DFT results

According to PBEsol, Bi_Ge in GeSi2O6 (C2, monoclinic) (substituted fraction x = 1/4) has a net spin moment of the cell of 1 μB and a largest spin moment on one atom of 0.147 μB. According to PBE, neutral Ag_Se in ordered Ag2S0.5Se0.5 (Amm2, orthorhombic) (periodic cell with 24 atoms) (remark: doubtful) has a net spin moment of the cell of 0.294 μB and a largest spin moment on one atom of 0.019 μB. At the PBEsol level, a vanadium substitutional on Si (site 2 of 2) in kyanite (Al2SiO5) (P-1, triclinic) (substituted fraction x = 1/4) shows a net spin moment of the cell of 0.999 μB and a largest spin moment on one atom of 0.917 μB. At the PBE level, neutral V_Si (next to 3 Ge and 1 Si) in ordered Ge0.25Si0.75 (P3m1, trigonal) (periodic cell with 36 atoms) (remark: doubtful) shows a net spin moment of the cell of 0.500 μB and a largest spin moment on one atom of 0.102 μB.